DFT results

r2SCAN+U gives monoclinic Ba2NiPdO5 (barium nickel palladium oxide) in C2/m, monoclinic a calculated VBM–CBM gap of 1.2 eV.

DFT-r2SCAN predicts that the (11-23) face of rhombohedral Fe8Si (iron silicide) in R-3, rhombohedral has a surface formation energy of 2.6 J m⁻².

DFT-r2SCAN gives the (11-22) face of hexagonal Pd7B3 (palladium boride) in P63mc, hexagonal a surface formation energy of 1.6 J m⁻².

DFT-r2SCAN predicts that cubic Mn-Be compound MnBe3 in Pm-3m, cubic has a mass per unit volume of 3.93 g/cm3, a ΔE vs. competing phases of 72 meV per atom, a cohesive energy (E_coh) of 3.77 eV/atom and a N(E_F) of 0.32 per eV per atom.